At the r2SCAN+U level, a random alloy of CoxMg1−xF2 (x = 0.5) (P4_2/mnm, no. 136) shows an atomic volume of 11.3 Å3/atom.